DFT results

1. BF3 adsorbed on 4H-SiC(0001), with one H on each top Si atom, coverage 1.02 per nm², intact: ωB97M-V//r2SCAN+rVV10 (remark: not checked against measurements) adsorption energy (negative if bound) -0.18 eV
2. reaction CH* → C* + H* on Ni/Si-terminated NiSi(111) precovered with 7.8 Si per nm², 1.16 nm² cell: rev-vdW-DF2 (remark: not checked against measurements; the surface itself rearranges) reaction energy (each species adsorbed separately) 0.52 eV
3. wurtzite AlN co-doped with Zn (25% of cation sites) and Ta (12.5% of cation sites), stress-free, one quasi-random Al30Zn12Ta6N48 cell: r²SCAN longitudinal sound speed along c at open circuit 7.71 km/s
4. free-standing (010)-oriented film of polar orthorhombic HfO<sub>2</sub> (Pmn21, 5 cation layers thick), indexed on a 3.4 × 5.1 × 3.8 Å cell, bare: r2SCAN+rVV10 (remark: not checked against measurements; the k-mesh can miss a band edge) ionisation energy (face with the higher vacuum level) 7.73 eV, ionisation energy (face with the lower vacuum level) 7.07 eV, electron affinity (face with the higher vacuum level) 3.78 eV, electron affinity (face with the lower vacuum level) 3.12 eV, theoretical band gap (counting any surface states) 3.95 eV
5. one Hf atom on substrate-free monolayer 1H-WS<sub>2</sub> with an isolated O_S point defect in the top S sublayer: HSE06+rVV10 on r2SCAN+rVV10 geometries (remark: the same calculation in r2SCAN+rVV10 missed its lab check; a lower state that displaces an atom of the sheet isn't counted) binding energy (at its deepest site, against the free atom, positive if bound) 3.75 eV, energy relative to an adatom on the pristine sheet (at its deepest site) -1.76 eV
6. gas-phase reaction AlCl2(NCO) → AlCl2 + NCO: a collision-limit estimate on ωB97M(2)//PBE0-D3(BJ) (remark: not checked against measurements) log10 of an upper bound on the high-pressure rate constant in s⁻¹ (200 °C) -37.1, log10 of an upper bound on the high-pressure rate constant in s⁻¹ (300 °C) -27.4, log10 of an upper bound on the high-pressure rate constant in s⁻¹ (400 °C) -20.6
7. wurtzite AlN with Mg on 16.7% of the cation sites and Ta on 8.33% of the cation sites, (0001) film at -2% biaxial strain, one quasi-random Al36Mg8Ta4N48 cell, single domain: r²SCAN (remark: the same calculation in r2SCAN+rVV10 missed its lab check) piezoelectric constant d33,f of a clamped film (along its normal) 3.80 pm/V
8. alpha-quartz SiO<sub>2</sub> in P3<sub>2</sub>21, trigonal, Y atom occupying a Si lattice site, net spin 2 μB at charge +1 and 1 μB at charge 0: HISS (remark: it has rearranged away from the named sites; the same atoms are lower as another defect; such values missed their lab check) vertical emission energy if radiative (electron capture at charge +1) 5.30 eV, vertical photoionization energy (electron release from charge 0) 8.95 eV, vertical photoionization energy (hole release from charge +1) 3.68 eV
9. monoclinic (P21/c) HfO2 with Al on 6.25% of the cation sites and Ta on 6.25% of the cation sites, stress-free, one quasi-random Hf28Al2Ta2O64 cell: PBEsol (remark: not checked against measurements) energy relative to the polar Pca21 phase -61.5 meV per formula unit
10. wurtzite AlN co-doped with Ca (16.7% of cation sites) and Si (16.7% of cation sites), (0001) film at -2% biaxial strain, one quasi-random Al32Ca8Si8N48 cell, single domain: r2SCAN+rVV10 (remark: this method missed its lab check; functionals disagree widely) piezoelectric constant d33,f of a clamped film (along its normal) 1.96 pm/V
11. La<sub>5</sub>RuPb<sub>3</sub> in P6<sub>3</sub>/mcm, hexagonal, r2SCAN structure: PBEsol mean Fermi velocity 2.19 ×10⁵ m/s
12. amorphous InGaZnO<sub>4</sub> with a low mass density of 4.75 g cm⁻³, O atom (bonded to 2 In, 1 Ga and 1 Zn; 3.34 Å from the defect) at an O vacancy (charge +2; the missing O was bonded to 1 In and 2 Ga; nearest metals In at 2.5 Å, Ga at 2.6 Å, Ga at 2.8 Å, Zn at 3.3 Å and Zn at 3.3 Å): r²SCAN (remark: such values missed their lab check; a learned potential made the glass; the sign means little, as η is near 1) quadrupole coupling C_Q of ¹⁷O 3.59 MHz, field-gradient asymmetry η 0.93
13. gas-phase reaction GaMe(OH)2 → Ga(OH)2 + Me: a collision-limit estimate on r2SCAN-D4//PBE0-D3(BJ) (remark: not checked against measurements) log10 of an upper bound on the high-pressure rate constant in s⁻¹ (200 °C) -14.3, log10 of an upper bound on the high-pressure rate constant in s⁻¹ (300 °C) -8.7, log10 of an upper bound on the high-pressure rate constant in s⁻¹ (400 °C) -4.8
14. thulium-doped ZrO<sub>2</sub> in the polar Pca2_1 phase, Tm on 12.5% of cation sites with compensating V_O on 3.12% of O sites, stress-free, one quasi-random Zr28Tm4O62 cell, single domain, axis 1 the long one and 3 along the polarization as counted from fluorite: HSE06 (remark: not checked against measurements; the polar phase is strongly distorted) elastic constant C44 59 GPa, elastic constant C55 59 GPa, elastic constant C66 84 GPa
15. gas-phase reaction MoO2Br2 + Si(NH2)(OSiH3)3 → MoO2(NH2)Br + SiBr(OSiH3)3, second reactant: a molecular model of an amino group on oxide; surface modeled: silicon oxynitride: PW6B95-D3(BJ)//ωB97X-D3(BJ) (remark: not checked against measurements) reaction enthalpy at 298 K 21.2 kJ/mol
16. the Σ27 (115)[1-10] symmetric tilt grain boundary in bcc W: PBEsol (remark: the same calculation in r2SCAN missed its lab check) grain boundary energy 2.803 J/m²